DFT results

| Compound | Case | Method | Remark | Atomic charge of Al from Bader analysis [e] | Summed ligand Bader charge [e] | Outward atomic displacement of Al [Å] | Minimum Al-surface bond length [Å] | Number of bonds still linking the Al atom to the surface |
|---|---|---|---|---|---|---|---|---|
| sixfold-coordinated site on the α-AlF3 (01-12) surface | top Al atom (originally bonded to 6 F) carrying 3 OiPr (the surface has 3 F fewer), periodic surface cell, 1.92 nm² in area | r2SCAN+rVV10 | a state may be metastable | 2.63 | -2.44 | 0.32 | 1.92 | 3 |